- non-polar orthorhombic (Pbcn) Hf0.5Zr0.5O2 with Si on 3.12% of the cation sites and Ce on 3.12% of the cation sites, stress-free, one quasi-random Hf15Zr15SiCeO64 cell: r2SCAN+rVV10 effective coordination number of Si 5.8, mean bond length of Si 1.838 Å, effective coordination number of Hf 5.8, mean bond length of Hf 2.081 Å, effective coordination number of Zr 5.8, mean bond length of Zr 2.095 Å